We ran DFT-PBEsol on the neutral Ca vacancy (site 3 of 3) in orthorhombic Ca4NBiSe (space group Cmcm) (28-atom supercell, elemental reference states) and found that its energy of formation is 3.82 eV.

We ran MACE-MPA-0 (machine-learned potential) on a neutral native Te interstitial in trigonal Nb2W2STe7 (space group P3m1) (36-atom supercell, elemental reference states) (remark: doubtful: it includes the strain energy of another functional's geometry) and found that its energy of formation is 2.18 eV.

We ran DFT-HSE06 on a neutral O vacancy in NaCd2GaO4 (space group I-42m) (40-atom cell, from the pure elements) (remark: doubtful: it includes the strain energy of another functional's geometry) and found that its energy of formation is 3.40 eV.

When the neutral Si vacancy (site 3 of 4) in orthorhombic SnSi7Ge8 (space group Amm2) (48-atom supercell, elemental reference states) is calculated with r2SCAN+SOC (remark: doubtful: it includes the strain energy of another functional's geometry), the energy of formation is 3.17 eV.